{"formula": "Ia-3 Lu2O3(100) on P4/nmm SnO(001)", "xc": "r²SCAN+rVV10", "ideal work of separation [J/m^2]": 0.681, "shortest film–substrate distance [Å]": 2.21, "dipole potential step across the interface [eV]": -0.560}
{"formula": "L12 Al3Y", "lab value": "Al3Y (phase not stated): density = 3.613 g/cm³ (X-ray density)", "xc": "DFT-r2SCAN", "D_calc [g/cm³]": 3.69, "formation energy with respect to competing phases [meV/atom]": 29, "cohesion energy [eV per atom]": 4.16, "electronic density of states at the Fermi level N(E_F) [per eV per atom]": 0.27}
{"formula": "Co2MnSi(110) (Fm-3m)/NbN(10-11) (P-6m2)", "xc": "r²SCAN+rVV10", "ideal work of separation [J/m^2]": 3.78, "shortest film–substrate distance [Å]": 2.42, "ΔΦ (Co2MnSi relative to NbN) [eV]": 1.10}
{"formula": "Fm-3m BaSe(100) on Fm-3m ZrO2(110)", "xc": "r²SCAN+rVV10", "ideal work of separation [J/m^2]": 0.752, "shortest film–substrate distance [Å]": 2.56, "dipole potential step across the interface [eV]": 0.205}
{"formula": "film of Y2GeO5(20-1) (C2/c) on Nb2O5(001) (C2/c)", "xc": "r²SCAN+rVV10 with HSE06 band edges", "VBO (Y2GeO5 − Nb2O5) [eV]": 0.307, "CBO (Y2GeO5 − Nb2O5) [eV]": 2.06}
{"formula": "film of RbLuS2(0001) (R-3m) on CuInS2(101) (I-42d)", "xc": "r²SCAN+rVV10 with HSE06 band edges", "VBO (RbLuS2 − CuInS2) [eV]": 0.671, "CBO (RbLuS2 − CuInS2) [eV]": 2.72}
{"formula": "BaMg2Bi2(0001) (P-3m1)/Ge(111) (Fd-3m)", "xc": "r²SCAN+rVV10", "ideal work of separation [J/m^2]": 1.17, "shortest film–substrate distance [Å]": 2.67, "dipole potential step across the interface [eV]": -1.50}
{"formula": "TbMg(100) (Pm-3m)/NbGa3(001) (I4/mmm)", "xc": "r²SCAN+rVV10", "ideal work of separation [J/m^2]": 3.13, "shortest film–substrate distance [Å]": 2.92, "ΔΦ (TbMg relative to NbGa3) [eV]": -1.77}
{"formula": "CdSe(111)A (F-43m)/MoSe2(0001) (P6_3/mmc)", "xc": "r²SCAN+rVV10", "ideal work of separation [J/m^2]": 0.204, "shortest film–substrate distance [Å]": 3.18, "dipole potential step across the interface [eV]": -0.118}
{"formula": "MnF2(100) (P4_2/mnm)/SiO2(10-11) (P3_221), coincidence cell 2", "xc": "r²SCAN+rVV10", "shortest film–substrate distance [Å]": 1.59}
{"formula": "interface of Ba0.5Pb0.5SnO3 with KNbO3 grown on Ba0.5Pb0.5SnO3(001)", "xc": "a dielectric-dependent hybrid+SOC", "VBO (Ba0.5Pb0.5SnO3 − KNbO3) [eV]": -0.288, "calculated energy gap of Ba0.5Pb0.5SnO3 [eV]": 3.03, "calculated energy gap of KNbO3 [eV]": 2.69}
{"formula": "Fm-3m Au(100) on P63/mmc YCuO2(11-20)", "xc": "r²SCAN+rVV10 with HSE06 band edges", "remark": "this method failed a lab check: a barrier's change between two metals on one substrate", "n-type SBH [eV]": 2.68, "p-type SBH [eV]": 1.25}
{"formula": "AlGaAs2(100) (P-4m2) [zincblende (110)]/Cu2CdSnTe4(101) (I-42m)", "xc": "r²SCAN+rVV10", "ideal work of separation [J/m^2]": 0.789, "shortest film–substrate distance [Å]": 2.58, "dipole potential step across the interface [eV]": -0.131}
{"formula": "C2/c LaNbO4(22-1) on Fd-3m Ge(111)", "xc": "r²SCAN+rVV10", "ideal work of separation [J/m^2]": 1.09, "shortest film–substrate distance [Å]": 1.84, "dipole potential step across the interface [eV]": -0.752}
{"formula": "TiN(100) (Fm-3m)/ZrN(100) (Fm-3m), coincidence cell 2", "xc": "r²SCAN+rVV10", "ideal work of separation [J/m^2]": 1.24, "shortest film–substrate distance [Å]": 2.44, "ΔΦ (TiN relative to ZrN) [eV]": 0.723}
{"formula": "ZrO2(210) (Pca2_1)/ScAlN2(100) (Pmc2_1) [wurtzite (11-20)], coincidence cell 3", "xc": "r²SCAN+rVV10", "ideal work of separation [J/m^2]": 2.01, "shortest film–substrate distance [Å]": 1.81, "dipole potential step across the interface [eV]": -0.741}
{"formula": "TiAl3(001) (I4/mmm)/Ir(100) (Fm-3m)", "xc": "r²SCAN+rVV10", "ideal work of separation [J/m^2]": 6.96, "shortest film–substrate distance [Å]": 2.62, "ΔΦ (TiAl3 relative to Ir) [eV]": -1.37}
{"formula": "film of Bi2Te3(0001) (R-3m) on ThO2(111) (Fm-3m)", "xc": "r²SCAN+rVV10 with HSE06 band edges", "VBO (Bi2Te3 − ThO2) [eV]": 1.51, "CBO (Bi2Te3 − ThO2) [eV]": -4.26}
{"formula": "TaS2 contact to single-layer PtTe2", "xc": "r²SCAN+rVV10 with HSE06 band edges", "remark": "this method failed a lab check: a barrier's change between two contacts, against spectra", "n-type SBH [eV]": 1.05, "p-type SBH [eV]": -0.404}
{"formula": "Nb(110) (Im-3m)/Sb(0001) (R-3m)", "xc": "r²SCAN+rVV10", "ideal work of separation [J/m^2]": 2.35, "shortest film–substrate distance [Å]": 2.73, "ΔΦ (Nb relative to Sb) [eV]": 0.330}
{"formula": "Hf6Zn6N", "sg": "Fd-3m", "case": "(111) surface", "xc": "DFT-r2SCAN", "surface formation energy [J/m^2]": 1.8}
{"formula": "LaCuOS(102) (P4/nmm)/InGaP2(100) (P-4m2) [zincblende (110)]", "xc": "r²SCAN+rVV10", "ideal work of separation [J/m^2]": 0.951, "shortest film–substrate distance [Å]": 2.20, "dipole potential step across the interface [eV]": -0.938}
{"formula": "I-42m V3S(110) on F-43m CdTe(100), fit 2", "xc": "r²SCAN+rVV10", "shortest film–substrate distance [Å]": 2.67, "dipole potential step across the interface [eV]": -0.0257}
{"formula": "film of CuGaSe2(101) (I-42d) on AlInAs2(100) (P-4m2) [zincblende (110)]", "xc": "r²SCAN+rVV10 with HSE06 band edges", "VBO (CuGaSe2 − AlInAs2) [eV]": -0.0281, "CBO (CuGaSe2 − AlInAs2) [eV]": -0.0623}